Formula  Space group  System  Theory  Result
Fe3Co4  R-3m  neutral Fe vacancy (next to 7 Co and 1 Fe), 28-atom cell  HSE  electronic density of states near the Fermi level (within about 0.4 eV) 0.247 states/eV per atom; electron spin polarization in an energy window around EF -22.06 %; total spin moment per cell 63.54 μB; largest local magnetic moment (spin contribution) 3.263 μB
RuCo2Ni  P4/mmm, #123  -  HSE  electronic density of states near the Fermi level (within about 0.4 eV) 0.392 states/eV per atom; electron spin polarization in an energy window around EF -43.52 %; largest local magnetic moment (spin contribution) 2.182 μB
Ba8Mg  I4/mmm, #139  -  OFR2  electronic density of states near the Fermi level (within about 0.4 eV) 1.484 states/eV per atom
Sc2Ru3Ni  R-3m  -  LDA  electronic density of states near the Fermi level (within about 0.4 eV) 0.867 states/eV per atom